alpha-manganese molybdate (space group C2/m, No. 12), element: O / r²SCAN+U / energy to create one oxygen vacancy on a crystal facet 4.38 eV
MgTeO<sub>4</sub> (space group P2<sub>1</sub>/c, No. 14), element: O, face: (1 0 0) / DFT-r2SCAN / energy to create one oxygen vacancy on a crystal facet 0.47 eV